We ran DFT-r2SCAN on Fe₁₉P₁₂Th₅ (space group C2/m) and found that its average QTAIM charge of Th is 1.77 e, its average QTAIM charge of Fe is 0.31 e and its average QTAIM charge of P is -1.23 e.
When KFe2Se3 (space group Cmcm) is calculated with DFT-r2SCAN, the EFG V_zz (K) is 0.32 ×10²¹ V/m², the η of the EFG at K is 0.09, the K quadrupolar coupling constant C_Q (absolute value) is 0.466 MHz, the highest ν_NQR(K) is 0.233 MHz, the EFG V_zz (Fe) is 3.37 ×10²¹ V/m² and the η of the EFG at Fe is 0.50.
We ran DFT-r2SCAN on F₄YbZn (space group P2₁/c) and found that its density of electronic states at ε_F is 0.93 per eV per atom.
When BaZnOS (barium zinc oxysulfide) (space group Pca2₁) is calculated with DFT-r2SCAN, the m_e* along b is 0.23 m_0, the m_e* along c is 0.35 m_0 and the electron effective mass along [100] is 0.40 m_0.
We ran DFT-r2SCAN on Rh₂Si (space group Pnma) and found that its mean Bader basin volume V_Bader of Rh is 15.0 Å^3 and its mean Bader basin volume V_Bader of Si is 9.3 Å^3.
When CrMn₃O₂₄P₆ (space group R3) is calculated with r²SCAN+U, the Mn 3d orbital occupancy per atom is 4.7, the occupied Mn 3d band centre relative to the VBM is -4.19 eV, the Cr 3d orbital occupancy per atom is 3.9, the occupied Cr 3d band centre relative to the VBM is -4.32 eV, the P 3p orbital occupancy per atom is 1.0 and the occupied P 3p band centre relative to the VBM is -5.15 eV.
When Au₂Pd₃Sb₂ (space group C2/m) is calculated with DFT-r2SCAN, the lightness (L*) is 79, the color coordinate a* is 2, the color parameter b* is 1 and the C* is 2.
When Ge₃La₂PtZn₄ (space group P-4m2) is calculated with DFT-r2SCAN, the reflectivity (450 nm) is 52 %, the reflectivity (550 nm) is 54 %, the reflectivity (633 nm) is 55 % and the reflectivity (650 nm) is 55 %.
When BaSr2Cr2O8 (space group C2) is calculated with r²SCAN+U shifted to the HSE06 gap, the principal refractive index at 589 nm (3° from a) is 2.18, the refractive index at 589 nm for light polarized along b is 2.28 and the index of refraction at 589 nm almost perpendicular to the ab-plane is 2.38.
We ran DFT-r2SCAN on Pt3Ga5Si (space group C2/c) and found that its plasma frequency is 6.22 eV, its root-mean-square Fermi velocity is 8.58 ×10⁵ m/s, its ρ_0λ product is 11.7 ×10⁻¹⁶ Ω m², its smallest intraband plasma frequency is 6.02 eV, its largest principal value of ω_p is 6.32 eV and its ρ × λ (best axis) is 11.0 ×10⁻¹⁶ Ω m².
When ordered SrSn₁.₅Ge₀.₅ (space group Imm2) is calculated with DFT-r2SCAN, the ρλ along the worst axis is 29.5 ×10⁻¹⁶ Ω m².
When O₆PdY₃ (space group R-3) is calculated with DFT-r2SCAN, the formation energy from the elements is -3.0 eV atom⁻¹.
We ran r²SCAN+rVV10 on InGaThBr6 (space group P-31c) and found that its Th 6d orbital occupancy per atom is 2.1, its Th 5f orbital occupancy per atom is 0.6, its occupied Th 5f band centre relative to the VBM is -2.13 eV, its Br 4p orbital occupancy per atom is 5.3 and its occupied Br 4p band centre relative to the VBM is -2.61 eV.
When brannerite-type magnesium metavanadate is calculated with DFT-r2SCAN, the V 3d orbital occupancy per atom is 2.9, the occupied V 3d band centre relative to the VBM is -3.22 eV, the O 2p orbital occupancy per atom is 4.8 and the occupied O 2p band centre relative to the VBM is -2.23 eV.
We ran DFT-r2SCAN on Al₂Au₇Cu (space group I4/mmm) and found that its compression modulus is 129 GPa.
We ran DFT-r2SCAN on AgBiCsF₆ (space group P1) and found that its separation of the two highest valence bands in the VBM spin channel is 0.58 eV.